Simulation summary

Q: What does r2SCAN give for interstitial H near the interface of SiO2 on 4H-SiC(1-100) (2.9 Å into the 4H-SiC from interface 1, bonded to 1 C + 1 Si at charge +1, bonded to 3 Si at charge -1) (remark: one site in one model; shallow levels aren't counted; its depth differs with its charge)?
A: The stable charge with the Fermi level at the VBM of 4H-SiC is 1 e and the stable charge with the Fermi level at the CBM of 4H-SiC is -1 e.